First-principles data

orthorhombic Ga2Ca2O5 (010) surface (Ima2, No. 46)
functional: RPBE
RPBE E_ads(NH3, molecular): -0.91 eV

Sc3As2 (Pnma), (013) surface
functional: RPBE
RPBE E_ads(NH3, molecular): -0.90 eV